β-BMn (001), d_slab = 4.1 Å
functional: GGA-PBE
remark: doubtful
N(E) within ~0.2 eV of E_F: 0.405 states/eV per atom
spin polarization around the Fermi energy: 38.70 %
maximum spin magnetic moment on a single atom: 3.081 μB

MoS4Zr [Pmmn, #59], nanosheet, 2-layer
functional: GGA-PBE
N(E) within ~0.2 eV of E_F: 0.597 states/eV per atom

C2TaZr [P4/mmm, #123]
functional: GGA-PBEsol
N(E) within ~0.2 eV of E_F: 0.290 states/eV per atom

CdSm [Pm-3m, #221]
functional: r²SCAN
N(E) within ~0.2 eV of E_F: 3.688 states/eV per atom
average Fermi velocity: 0.993 10⁵ m/s
spin polarization around the Fermi energy: 83.95 %
maximum spin magnetic moment on a single atom: 5.417 μB

AuCdMg2 (110) [Fm-3m, #225], d_slab = 7.1 Å
functional: GGA-PBEsol
N(E) within ~0.2 eV of E_F: 0.379 states/eV per atom

Ge2NiPt [P2_1/m, #11]
functional: GGA-PBEsol
N(E) within ~0.2 eV of E_F: 0.365 states/eV per atom

As2Si4V3 (001) [C222, #21], d_slab = 12.9 Å
functional: GGA-PBEsol
N(E) within ~0.2 eV of E_F: 0.592 states/eV per atom

CrB-type BNb (001), d_slab = 9.5 Å
functional: GGA-PBEsol
N(E) within ~0.2 eV of E_F: 0.308 states/eV per atom